At the DFT-HSE06 level, Zn6ScTi2O4N5 (#36) shows a computed minimum vertical gap between the valence and conduction bands of 3.79 eV, a calculated density of 5.03 g/cm^3 and a ΔE vs. competing phases of 49 meV per atom.
According to DFT-r2SCAN, Sn2GeO4 (#135) has a calculated density of 6.03 g/cm^3, a ΔE vs. competing phases of 61 meV per atom and a cohesive energy of 4.65 eV per atom.
According to a learned potential, on slabs that it relaxed and DFT didn't, monoclinic nickel diphosphide has an area-weighted surface energy of the Wulff shape (MLIP-relaxed slabs, no DFT relaxation) of 1.63 J m⁻², an area fraction of the dominant facet family in the Wulff shape (MLIP-relaxed slabs, no DFT relaxation) of 24 %, a Wulff shape flatness (MLIP-relaxed slabs, no DFT relaxation) of 1.4, an elongation of the equilibrium crystal shape from slabs relaxed with a machine-learned potential rather than DFT of 1.05 and an equilibrium morphology sphericity (slabs optimised by ML potential, not by DFT) of 0.94.
At the DFT-r2SCAN level, the neutral O vacancy (V(O)) in NaTiSi2O6 pyroxene (#15) shows a total magnetic moment change ΔM upon vacancy formation of 0.00 Bohr magnetons.
According to DFT-PBEsol, B18C5N17 (#82) has a calculated density of 3.47 g/cm^3 and an electronic density of states at the Fermi level N(EF) of 0.11 per eV per atom.
At the DFT-HSE06 level, YBiFeCrO6 (#7) shows a volume per atom of 11.4 Å³/atom.
According to the study of doping limits (r2SCAN+rVV10, against HSE06's band edges), Cs2TaVN4 (#82) has a VBM-referenced Fermi energy at the hole-doping limit of -0.23 eV, an n-type dopability limit below the conduction-band minimum (CBM) of -0.69 eV and a larger of the doping-limit offsets EC − E_lim(n) and E_lim(p) − EV of -0.23 eV.
According to DFT-r2SCAN, a neutral O vacancy in Ir2ReO6 (P42/mnm) has a total magnetic moment change ΔM upon vacancy formation of 0.17 Bohr magnetons.
According to DFT-r2SCAN, Ge7As6 (#12) has a magnetic moment per atom of 0.00 μB/atom.
According to DFT-r2SCAN, the (22-3) facet of Li2Ta5Ru3Ir3Al2Sn3 (#5) (remark: may be polar) has a specific surface energy of 2.18 J m⁻².
At the DFT-r2SCAN level, Sc2ON (#227) shows a volume per atom of 11.2 Å³/atom.
According to DFT-HSE06, Zn4GaSbSe8 (#81) has a computed minimum vertical gap between the valence and conduction bands of 0.83 eV.
According to DFT-r2SCAN, GaCrSiO5 (#2) has a volume per atom of 10.0 Å³/atom.
According to DFT-HSE06, Ba2Sr3CaSi2O10 (Cmmm) has a computed energy band gap of 5.41 eV.
According to DFT-r2SCAN, Cs2BeO2 (I4/mmm) has a shear elastic modulus of 8 GPa and a Young's modulus of elasticity of 21 GPa.
At the DFT-r2SCAN level, CsB4O6 (#148) shows a r2SCAN full-QHA average linear CTE at 300 K of 11.9 ppm/K, a r²SCAN fraction of the positive part of CTE(300 K) compensated by modes with γi < 0 of 7 %, a r²SCAN coefficient of thermal expansion along the direction of lowest expansion at 300 K of 0.5 ppm/K and a maximum coefficient of linear thermal expansion in any direction at 300 K (r2SCAN) of 31.5 ppm/K.
According to DFT-r2SCAN, ThCuPO (P4/nmm) has a calculated density of 9.05 g/cm^3, a ΔE vs. competing phases of -46 meV per atom, a cohesive energy of 6.19 eV per atom and an electronic density of states at the Fermi level N(EF) of 0.03 per eV per atom.
At the BEEF-vdW, on RPBE's structures level, the (001) facet of Cu11Au7Si2 (#1) shows an energy of adsorption Ead of hydrogen at the BEEF-vdW level of -0.06 eV, an energy of adsorption Ead of oxygen at the BEEF-vdW level of -0.57 eV and a hydrogen adsorption energy minus oxygen adsorption energy with the BEEF-vdW functional of 0.50 eV.
According to r2SCAN+rVV10, Sc2HfTe2 (#139) has a volume per atom of 26.1 Å³/atom.
At the DFT-r2SCAN level, Ga3Al2O6(AsO4) (#148) shows a shear elastic modulus of 75 GPa and a Young's modulus of elasticity of 190 GPa.
According to r2SCANh, Cs2K3Li3BaCaNi2As4S4 (#2) has a computed minimum vertical gap between the valence and conduction bands of 1.43 eV, a computed band gap with SOC of 1.43 eV, a calculated density of 3.58 g/cm^3 and a ΔE vs. competing phases of 78 meV per atom.
At the DFT-r2SCAN level, Ti3TaN4 (#166) shows a calculated density of 8.08 g/cm^3, a ΔE vs. competing phases of 81 meV per atom, a cohesive energy of 6.86 eV per atom and an electronic density of states at the Fermi level N(EF) of 0.42 per eV per atom.
According to GW (G₀W₀@r2SCAN), lead aluminate (#40) (start: r²SCAN) has a computed energy band gap of 6.33 eV.
According to DFT-r2SCAN, the (123) facet of Tm3Pt2Ga9 (#71) has a workfunction of 4.25 eV.
At the HSE06+D3 level, Cs8As2Se9 (#2) shows a volume per atom of 37.0 Å³/atom.
According to DFT-r2SCAN, Sc2CuIn (#225) has a volume per atom of 19.9 Å³/atom.
According to DFT-r2SCAN, Ga15RhON15 (#8) has a volume per atom of 11.6 Å³/atom.
At the DFT-r2SCAN level, Ca2HfO4 (#55) shows a volume per atom of 13.1 Å³/atom.
At the DFT-r2SCAN level, ZnSc3InGa4TiO15 (#12) (remark: without LO-TO splitting) shows a maximum zone-center phonon frequency (no LO-TO splitting) of 852 1/cm.
According to r2SCAN+rVV10, Ba2Ca3Sb3 (#193) has a volume per atom of 36.5 Å³/atom.
According to DFT-r2SCAN, HfTe3O8 (#206) has a magnetic moment per atom of 0.00 μB/atom.
According to DFT-HSE06, GdAg8Hg16B7Se32 (#81) has a computed energy band gap of 0.82 eV.